Simulation summary

Compound & Space group & Method & Result \\
\hline
Sc2TeO6 & P321 & r²SCAN & O 2p orbital occupancy per atom 5.0; oxygen 2p band centre (filled states only, valence band top at zero) -2.05 eV \\
C$_{7}$H$_{2}$AgI$_{3}$O$_{2}$ & P2$_{1}$/c, #14 & r2SCAN+rVV10 & O 2p orbital occupancy per atom 4.7; oxygen 2p band centre (filled states only, valence band top at zero) -4.17 eV; I 5p orbital occupancy per atom 4.9; iodine 5p band centre (filled states only, valence band top at zero) -2.19 eV \\
C$_{16}$H$_{14}$O$_{6}$ & P$\bar{1}$, #2 & r2SCAN+rVV10 & C 2p orbital occupancy per atom 2.6; carbon 2p band centre (filled states only, valence band top at zero) -5.57 eV; H 1s orbital occupancy per atom 0.6; hydrogen 1s band centre (filled states only, valence band top at zero) -5.81 eV; O 2p orbital occupancy per atom 4.4; oxygen 2p band centre (filled states only, valence band top at zero) -4.53 eV \\
Zn$_{2}$Ti$_{3}$O$_{8}$ & P6$_{3}$mc, #186 & r²SCAN & Zn 3d orbital occupancy per atom 9.9; zinc 3d band centre (filled states only, valence band top at zero) -4.11 eV; Ti 3d orbital occupancy per atom 1.9; titanium 3d band centre (filled states only, valence band top at zero) -3.39 eV; O 2p orbital occupancy per atom 5.0; oxygen 2p band centre (filled states only, valence band top at zero) -2.67 eV \\
Zr$_{2}$Te & C2/m, #12 & r²SCAN & Zr 4d orbital occupancy per atom 3.2; mean energy of the filled zirconium 4d states measured from the Fermi level -1.98 eV; Te 5s orbital occupancy per atom 1.6; mean energy of the filled tellurium 5s states measured from the Fermi level -13.07 eV; Te 5p orbital occupancy per atom 4.3; mean energy of the filled tellurium 5p states measured from the Fermi level -4.93 eV \\
CoFe$_{3}$Sb$_{2}$(PO$_{4}$)$_{6}$ & R3, #146 & r2SCAN+U & Co 3d orbital occupancy per atom 6.8; cobalt 3d band centre (filled states only, valence band top at zero) -4.79 eV; Fe 3d orbital occupancy per atom 5.6; iron 3d band centre (filled states only, valence band top at zero) -5.71 eV; Sb 5s orbital occupancy per atom 1.7; antimony 5s band centre (filled states only, valence band top at zero) -6.05 eV \\
TlPb$_{2}$NpCl$_{8}$ & P2/m, #10 & r2SCAN+U & Tl 6s orbital occupancy per atom 2.0; thallium 6s band centre (filled states only, valence band top at zero) -3.82 eV; Tl 6p orbital occupancy per atom 0.7; Pb 6s orbital occupancy per atom 2.0; lead 6s band centre (filled states only, valence band top at zero) -7.27 eV; Pb 6p orbital occupancy per atom 1.2 \\
Bi2CeO4Te & P4/mmm, no. 123 & r2SCAN+U & Te 5p orbital occupancy per atom 4.7; mean energy of the filled tellurium 5p states measured from the Fermi level -1.89 eV \\
KAgHfF$_{6}$ & P312, #149 & r²SCAN & F 2p orbital occupancy per atom 5.6; fluorine 2p band centre (filled states only, valence band top at zero) -3.65 eV \\
CsCuMnBr6 & P1 & r2SCAN+U+rVV10 & Br 4p orbital occupancy per atom 5.5; bromine 4p band centre (filled states only, valence band top at zero) -1.91 eV \\
BaAg2ZrF8 & P2/m & r²SCAN & Ag 4d orbital occupancy per atom 9.9; silver 4d band centre (filled states only, valence band top at zero) -0.94 eV; Ba 5p orbital occupancy per atom 5.9; barium 5p band centre (filled states only, valence band top at zero) -10.77 eV; Zr 4d orbital occupancy per atom 1.5; zirconium 4d band centre (filled states only, valence band top at zero) -5.50 eV \\
La2IrZnIn & P21/m & r²SCAN & La 5d orbital occupancy per atom 2.2; mean energy of the filled lanthanum 5d states measured from the Fermi level -2.21 eV; La 4f orbital occupancy per atom 0.2; mean energy of the filled lanthanum 4f states measured from the Fermi level -1.71 eV; Ir 5d orbital occupancy per atom 8.0; mean energy of the filled iridium 5d states measured from the Fermi level -2.49 eV \\